Ba4Hf2Nb4O13 (I4/mmm) / r2SCAN / heat of formation -3.11 eV atom⁻¹
stannite-type Cu2HgSiTe4 / r2SCAN / atomic volume 28.0 Å3/atom